Computed values

According to optB88-vdW, C10H8I2N2Pt (space group C2/c) (remark: doubtful) has a hole mass (harmonic mean over directions) of 3.099 m_e.
At the r2SCAN level, monoclinic RbGdSeS (space group P2/m, monoclinic) shows a bulk modulus of 41 GPa.
At the SevenNet-0 (machine-learned potential) level, Ag2InCl5 (space group Cmcm) shows a lowest optical phonon at the zone centre (negative if imaginary) of 17.83 cm⁻¹.
At the PBEsol level, tetragonal LiHg$_{2}$InSe$_{2}$S$_{2}$ (space group P$\bar{4}$, tetragonal) (biaxially strained by +1% in the (001) plane) shows a hole mass (harmonic mean over directions) of 0.251 m_e, an energy relative to the unstrained cell of 0.616 meV/atom and a mean in-plane stress, positive in tension of 0.419 GPa.